Calculated properties

Formula	Symmetry	System	Theory	Remark	⁷⁵As isotropic hyperfine coupling constant a_iso [MHz]	Axial component T of the As-75 hyperfine tensor (A∥ = a_iso + 2T) [MHz]
zinc-blende GaAs	F-43m	Ir on Ga's site, charge +1, spin 1/2, about C3v symmetry, nucleus: As with 4 Ga at 2.45 to 2.46 Å, 6.14 Å from the atom with the most spin, mean of 3 alike	r2SCAN on HSE06 geometries	sensitive to the k-mesh; the isotropic part lacks core polarization; in a test radical the isotropic part was over 25% off the all-electron value	47.4	5.53